Calculated properties

compound & symmetry & system & measured & functional & remark & result \\
\hline
Mg4VO5 & R-3m & temperature: 300 & - & Boltzmann equation in r²SCAN+U & without scattering by spins & mean phonon thermal conductivity κph at 300 K calculated using r2SCAN with a Hubbard U correction 26.2 W m-1 K-1; smallest principal value of the lattice thermal conductivity tensor at 300 K from the Boltzmann transport equation with r²SCAN+U 17.91 W m-1 K-1; κ_lat anisotropy ratio (max/min) at 300 K from BTE calculations using r2SCAN with a Hubbard U correction 1.70 \\
GaP & Cm & - & GaP (F-43m): smallest direct gap = 2.88 eV (0 K) & hybrid DFT (HSE06) & - & computed smallest direct gap 1.89 eV \\